Crystal  Symmetry  System  Method  Remark  Atomic volume [A^3/atom]
AuIn₄P₂  C2/m  -  HSE06  doubtful: it relaxed to a cell whose proportions differ from the given one's by over 8%  25.3
Fe2C  I4/mcm  at 4 GPa  PBEsol  -  8.3